DFT results

- TiSi₂(C54)(001), rearranged from the bare surface, at 11.5 adsorbed Br per nm², 1.57 nm² slab cell: r2SCAN+rVV10 (remark: a rebuilt layer, which a real surface needn't reach; from a provisional projection) ⟨ICOHP⟩ of Br–Ti bonds, added Br bound to 2 Ti -2.52 eV, average covalent bond order ICOBI between Br and Ti for newly added Br bonded to 2 Ti 0.49